First-principles data

thermal ALD of Ir on Ir(111) from Ir(acac)(CO)2, then AlH3(N(CH3)3), doses: 10 Pa for 2 s then 100 Pa for 10 s, with 5 s purges, acac: acetylacetonate by a mean-field microkinetic model on RPBE//rev-vdW-DF2 (worse than guessing on published processes) (remark: this model missed its lab check; the model has no sink for the precursor's carbon, so any that stays limits growth; the cycles deposit an excess of the co-reactant's metal, with solid IrAl favoured; the co-reactant alone keeps depositing its own metal) => net Ir GPC at 200 °C 0.0060 atoms/nm², net Ir GPC at 300 °C 0.0051 atoms/nm², net Ir GPC at 400 °C 0.00 atoms/nm²
thermal ALD of IrSi on Si-terminated IrSi(011) (axes b < a < c) from Ir(CH2CHCH2)(CO)3, then SiH3CH3, doses: 10 Pa for 2 s then 100 Pa for 10 s, with 5 s purges by a mean-field microkinetic model on r2SCAN+rVV10//rev-vdW-DF2 (worse than guessing on published processes) (remark: this model missed its lab check; growth from the precursor alone may be false; the model has no sink for the precursor's carbon, so any that stays limits growth; no growth of IrSi, with solid C favoured; that may be false, as this functional puts deposition too far uphill) => net Ir GPC at 100 °C 0.00 atoms/nm², net Si GPC at 100 °C 0.00 atoms/nm², net Ir GPC at 200 °C 0.00 atoms/nm², net Si GPC at 200 °C 0.00 atoms/nm²